- orthorhombic Ag$_{2}$AuNi$_{5}$ in Fmm2, No. 42: GGA-PBEsol net magnetic moment 0.24 μB/atom
- orthorhombic FeIr$_{3}$ in Fmmm, No. 69: r²SCAN+SOC net magnetic moment 0.86 μB/atom
- rhombohedral MoNiO$_{3}$ in R$\bar{3}$, No. 148, -1% biaxial strain in the (0001) plane: GGA-PBEsol net magnetic moment 0.21 μB/atom
- orthorhombic Al$_{2}$Co$_{3}$Ge in Cmmm, No. 65: GGA-PBEsol net magnetic moment 0.22 μB/atom